Calculated properties

Q: What does r2SCAN+rVV10 shifted to the HSE06 gap give for AgPuH2Cl8 (P-1)?
A: The direct absorption coefficient at 589 nm is 2.6 per μm.